{"formula": "InAlP₂", "sg": "#122", "case": "temperature: 300, bands: hse06, carriers: holes, doping: 19", "xc": "AMSET without the carriers' screening of phonons (r²SCAN's bands fitted to HSE06's, with spin-orbit coupling)", "polar optical phonon scattering rate of holes in the pure crystal at 300 K [per ps]": 23.3, "S (AMSET, p = 10¹⁹ cm⁻³, T = 300 K) [μV K⁻¹]": 322}
{"formula": "TiAuGa", "sg": "#216", "case": "temperature: 300, bands: hse06, carriers: holes, doping: 19", "xc": "AMSET without the carriers' screening of phonons (r²SCAN's bands fitted to HSE06's, with spin-orbit coupling)", "polar optical phonon scattering rate of holes in the pure crystal at 300 K [per ps]": 11.2, "S (AMSET, p = 10¹⁹ cm⁻³, T = 300 K) [μV K⁻¹]": 487}